Al₃Mg₃RhSi₂ [P31m, #157], neutral interstitial B atom, 54-atom cell by HSEsol → density of states within about 0.4 eV of the Fermi energy 0.260 states/eV per atom
S₄V₅ [I4/m, #87], Br-on-S substitution, 1 in 12 by DFT (PBEsol) → energy of substitution 2.24 eV
Pd₈STe [P-4, #81] by HSE06 hybrid DFT → density of states within about 0.4 eV of the Fermi energy 0.357 states/eV per atom, highest Gamma-point phonon wavenumber of the calculated cell 265.9 cm^-1, mixing energy relative to Pd₄S and Pd₄Te in the P-421c structure 4.901 meV atom⁻¹
Al₂O₃ [Pbcn, #60], Ni-on-Al substitution, 1 in 16 by N12-SX → theoretical largest eigenvalue gap in the neighborhood of the Fermi level 3.181 eV, theoretical energy gap between occupied and unoccupied states 2.923 eV, net spin magnetic moment per cell 1 μB, highest spin moment of any atom 0.780 μB [experiment: undoped Al2O3 (phase not stated): band gap = 9.2 eV]
AlCo₂Mo (110) [P4/mmm, #123], 7.6 Å film by HSE06 hybrid DFT → theoretical energy gap 0.00 eV
Al₇Ga₅ [C2/m, #12], neutral vacancy on the Ga sublattice (next to 8 Al and 4 Ga), 36-atom cell, Al-rich by r2SCAN meta-GGA (remark: doubtful) → E_f 0.38 eV
InGa3PSb3 [P1], Ge substituting for Sb (next to 3 Ga and 1 In), 1 in 12 by DFT (PBEsol) → theoretical energy gap between occupied and unoccupied states 0.000 eV
CCrTi (11-20) [R3m, #160], 10.3 Å film by WC → vacuum work function 3.31 eV
MnNi₅ [P-62m, #189] by DFT (PBEsol) → ΔH_f -0.02 eV atom⁻¹
FeGe₂RuSr (100) [I-4m2, #119], 6.1 Å film by r2SCAN meta-GGA → density of states within about 0.2 eV of the Fermi energy 0.540 states/eV per atom, spin polarization near the Fermi level -11.73 %, highest spin moment of any atom 2.982 μB
Al₅Sc₂Zr [I4/mmm, #139], neutral Zr self-interstitial, 32-atom cell by r2SCAN meta-GGA → density of states within about 0.4 eV of the Fermi energy 0.533 states/eV per atom
GeLa₂Rh₃ [R-3m, #166], In-on-Ge substitution, 1 in 4 by optB88-vdW (remark: doubtful: it includes the strain energy of another functional's geometry) → energy of substitution 0.51 eV
AsNb₃Te₃ [P6₃/m, #176], Pb-on-As substitution, 1 in 6 by MGGAC → density of states within about 0.4 eV of the Fermi energy 0.424 states/eV per atom
CaAuAs [P-6m2], (11-20) surface, 19.5 Å film by HSE12s (remark: doubtful: it includes the strain energy of another functional's geometry) → surface energy 0.81 J m⁻²
Hg₂MgSe₃ (100) [Imm2, #44], 8.6 Å film by DFT-LDA → E_vac − E_CBM 4.68 eV
Cr₂FeSe₄ (010) [C2/m, #12], 3.6 Å film by HSE12 (remark: doubtful) → E_vac − E_CBM 5.00 eV
stannite CdCu₂Se₄Sn [I-42m, #121], N-on-Se substitution, 1 in 16 by SevenNet-0 (machine-learned potential) → energy of substitution 2.13 eV
Ag3La2GaO6 [C2/m] by r2SCAN meta-GGA → ΔH_f -1.96 eV atom⁻¹
Al₆Cu₂IrRu₃ [P4/mmm, #123] by vdW-DF-cx → density of states within about 0.4 eV of the Fermi energy 0.478 states/eV per atom
NbSe₆Te₂W₃ [Pm, #6], Ta-on-W substitution (site 1 of 3), 1 in 6 by r²SCAN+rVV10 → a-axis lattice constant 5.922 Å, b-axis lattice constant 3.423 Å, unit-cell edge length c 13.31 Å, average distance from the dopant site to its 6 nearest neighbors 2.608 Å, ΔV/V (per-atom volumes) 0.836 %
Cs₂GeP₂ [Ibam, #72] by r2SCAN meta-GGA → a-axis lattice constant 7.539 Å, b-axis lattice constant 14.37 Å, unit-cell edge length c 6.402 Å
ClCuSe₂ [P2₁/c, #14], free-standing 2D crystal, 1 layer by r²SCAN+D3(BJ)-ATM → electron effective mass m* 1.00 m_e
Pb₃SSe₂ [P-1, #2], neutral Pb self-interstitial, 24-atom cell by HSE06 hybrid DFT → theoretical largest eigenvalue gap in the neighborhood of the Fermi level 0.324 eV, theoretical energy gap between occupied and unoccupied states 0.324 eV
BiMgO₃ [R3, #146], Li-on-Mg substitution (site 1 of 2), 1 in 8 by r2SCAN meta-GGA → energy of substitution 2.89 eV